Computed values

We ran r2SCAN+rVV10 on interstitial Ni in stibnite Sb2S3 (space group Pnma) (remark: a lower state may be missing; this charge state isn't settled) and found that its Ni site-projected magnetic moment inside the PAW augmentation sphere, defect charge +3 is 0.89 μB and its Ni site-projected magnetic moment inside the PAW augmentation sphere, defect charge +1 is 0.68 μB.